Within DFT (r2SCAN), the Ag interstitial (Ag_i) in rhombohedral LaAlO3 [R-3c, rhombohedral] (lowest-energy structure on the migration pathway) (remark: rough, as the host's stress is far from linear; a rival form or path lies close; not checked against measurements) is found to have a minimum eigenvalue of the elastic dipole tensor P(q = +1), electron chemical potential at the VBM (positive for a defect that expands the host) of 24.6 eV, an intermediate principal component of the defect elastic dipole in charge state +1, Fermi energy at the valence-band maximum, positive for a defect that expands the host of 27.3 eV and a maximum eigenvalue of the elastic dipole tensor P_ij for q = +1 and E_F = E_VBM (positive = expansive) of 38.0 eV.
Within hybrid DFT (HSE06), a Ti dopant on an Al site next to a Ca dopant on an Al site (Ti_Al–Ca_Al) in aluminum nitride (AlN) (ground-state configuration in each charge state) (remark: not checked against measurements) is found to have a minimum eigenvalue of the elastic dipole tensor P(q = +1), electron chemical potential at the VBM (positive for a defect that expands the host) of 17.4 eV, an intermediate principal component of the defect elastic dipole in charge state +1, Fermi energy at the valence-band maximum, positive for a defect that expands the host of 18.9 eV and a maximum eigenvalue of the elastic dipole tensor P_ij for q = +1 and E_F = E_VBM (positive = expansive) of 21.4 eV.
Within DD-r²SCAN, a vanadium dopant on a Si site next to a P dopant on a Si site in 4H-SiC [P63mc, hexagonal] (ground-state configuration in each charge state) (remark: not checked against measurements) is found to have a minimum eigenvalue of the elastic dipole tensor P(q = +1), electron chemical potential at the VBM (positive for a defect that expands the host) of -4.3 eV, an intermediate principal component of the defect elastic dipole in charge state +1, Fermi energy at the valence-band maximum, positive for a defect that expands the host of 2.7 eV and a maximum eigenvalue of the elastic dipole tensor P_ij for q = +1 and E_F = E_VBM (positive = expansive) of 6.7 eV.
Within hybrid DFT (HSE06), an Y dopant on an Al site next to a C dopant on an Al site (Y_Al–C_Al) in alpha-Al2O3 [R-3c, rhombohedral] (ground-state configuration in each charge state) (remark: the supercell may bias an open shell's anisotropy; not checked against measurements) is found to have a P_min (q = 0), lowest principal value of the elastic dipole tensor P_ij (P > 0 for expansion) of 13.9 eV, a second-largest principal component of the elastic dipole tensor for charge state 0 (positive if the defect expands the lattice) of 21.2 eV and a largest principal value of the elastic dipole tensor in charge state 0 (positive for lattice expansion) of 30.2 eV.
Within hybrid DFT (HSE06), a single vacancy next to a substitutional Bi atom (Va_Si–Bi_Si) in Si (ground-state configuration in each charge state) (remark: the spin is unsure) is found to have a minimum eigenvalue of the elastic dipole tensor P(q = -1), electron chemical potential at the VBM (positive for a defect that expands the host) of -1.6 eV, an intermediate principal component of the defect elastic dipole in charge state -1, Fermi energy at the valence-band maximum, positive for a defect that expands the host of -1.6 eV and a maximum eigenvalue of the elastic dipole tensor P_ij for q = -1 and E_F = E_VBM (positive = expansive) of -0.1 eV.
Within DD-r²SCAN, a N dopant on an O site next to an In dopant on a Hf site (N_O–In_Hf) in monoclinic HfO2 (ground-state configuration in each charge state) (remark: not checked against measurements) is found to have a minimum eigenvalue of the elastic dipole tensor P(q = +4), electron chemical potential at the VBM (positive for a defect that expands the host) of 8.2 eV, an intermediate principal component of the defect elastic dipole in charge state +4, Fermi energy at the valence-band maximum, positive for a defect that expands the host of 21.0 eV and a maximum eigenvalue of the elastic dipole tensor P_ij for q = +4 and E_F = E_VBM (positive = expansive) of 22.0 eV.
A F dopant on a N site next to a Be dopant on a Ga site (F_N–Be_Ga) in gallium nitride (GaN) (ground-state configuration in each charge state) was studied in DD-r²SCAN (remark: not checked against measurements), where its minimum eigenvalue of the elastic dipole tensor P(q = +1), electron chemical potential at the VBM (positive for a defect that expands the host) equals -6.4 eV, its intermediate principal component of the defect elastic dipole in charge state +1, Fermi energy at the valence-band maximum, positive for a defect that expands the host equals -2.6 eV and its maximum eigenvalue of the elastic dipole tensor P_ij for q = +1 and E_F = E_VBM (positive = expansive) equals 3.6 eV.
Within hybrid DFT (HSE06), a Hg dopant on a Sn site (Hg_Sn) in rutile SnO2 [P42/mnm, tetragonal] (ground-state configuration in each charge state) (remark: the supercell may bias an open shell's anisotropy; not checked against measurements) is found to have a minimum eigenvalue of the elastic dipole tensor P(q = +1), electron chemical potential at the VBM (positive for a defect that expands the host) of -3.9 eV, an intermediate principal component of the defect elastic dipole in charge state +1, Fermi energy at the valence-band maximum, positive for a defect that expands the host of 2.0 eV and a maximum eigenvalue of the elastic dipole tensor P_ij for q = +1 and E_F = E_VBM (positive = expansive) of 9.0 eV.
A S dopant on an O site next to a B dopant on a Si site (S_O–B_Si) in α-quartz SiO2 [P3221, trigonal] (ground-state configuration in each charge state) was studied in DD-r²SCAN (remark: the supercell may bias an open shell's anisotropy; not checked against measurements), where its P_min (q = 0), lowest principal value of the elastic dipole tensor P_ij (P > 0 for expansion) equals -3.1 eV, its second-largest principal component of the elastic dipole tensor for charge state 0 (positive if the defect expands the lattice) equals -0.9 eV and its largest principal value of the elastic dipole tensor in charge state 0 (positive for lattice expansion) equals 13.1 eV.
A Sc dopant on a Zr site next to a Sc dopant on a Zr site (Sc_Zr–Sc_Zr) in baddeleyite (ZrO2) (ground-state configuration in each charge state) was studied in DFT (r2SCAN) (remark: not checked against measurements), where its P_min (q = 0), lowest principal value of the elastic dipole tensor P_ij (P > 0 for expansion) equals -5.2 eV, its second-largest principal component of the elastic dipole tensor for charge state 0 (positive if the defect expands the lattice) equals -1.8 eV and its largest principal value of the elastic dipole tensor in charge state 0 (positive for lattice expansion) equals 3.2 eV.
Within DD-r²SCAN, a B dopant on a Ga site next to an As-on-Ga antisite (B_Ga–As_Ga) in gallium arsenide (GaAs) (ground-state configuration in each charge state) is found to have a minimum eigenvalue of the elastic dipole tensor P(q = +1), electron chemical potential at the VBM (positive for a defect that expands the host) of -8.9 eV, an intermediate principal component of the defect elastic dipole in charge state +1, Fermi energy at the valence-band maximum, positive for a defect that expands the host of -7.5 eV and a maximum eigenvalue of the elastic dipole tensor P_ij for q = +1 and E_F = E_VBM (positive = expansive) of -2.2 eV.
Within hybrid DFT (HSE06), a substitutional S atom next to a substitutional Mg atom (S_C–Mg_C) in cubic diamond (C) (ground-state configuration in each charge state) is found to have a minimum eigenvalue of the elastic dipole tensor P(q = +1), electron chemical potential at the VBM (positive for a defect that expands the host) of 16.8 eV, an intermediate principal component of the defect elastic dipole in charge state +1, Fermi energy at the valence-band maximum, positive for a defect that expands the host of 58.8 eV and a maximum eigenvalue of the elastic dipole tensor P_ij for q = +1 and E_F = E_VBM (positive = expansive) of 58.8 eV.
Within DD-r²SCAN, a Si dopant on a Hf site next to an Al dopant on a Hf site (Si_Hf–Al_Hf) in hafnium zirconium oxide (HfZrO4) [Pc, monoclinic] (ordered alloy, ground-state structure in each charge state) (remark: not checked against measurements) is found to have a minimum eigenvalue of the elastic dipole tensor P(q = -1), electron chemical potential at the VBM (positive for a defect that expands the host) of -12.9 eV, an intermediate principal component of the defect elastic dipole in charge state -1, Fermi energy at the valence-band maximum, positive for a defect that expands the host of 5.5 eV and a maximum eigenvalue of the elastic dipole tensor P_ij for q = -1 and E_F = E_VBM (positive = expansive) of 12.0 eV.
A F dopant on an O site next to an Al dopant on an Y site (F_O–Al_Y) in cubic Y2O3 (ground-state configuration in each charge state) was studied in hybrid DFT (HSE06) (remark: the supercell may bias an open shell's anisotropy; not checked against measurements), where its P_min (q = 0), lowest principal value of the elastic dipole tensor P_ij (P > 0 for expansion) equals -12.2 eV, its second-largest principal component of the elastic dipole tensor for charge state 0 (positive if the defect expands the lattice) equals -8.9 eV and its largest principal value of the elastic dipole tensor in charge state 0 (positive for lattice expansion) equals -6.9 eV.